Computed values

crystal, case, method, remark, "distance from the N atom to its nearest neighbour, Al (charge -3) [Å]"
rhombohedral lanthanum aluminate, interstitial N, r²SCAN, the guest may have taken a host atom's site, 1.89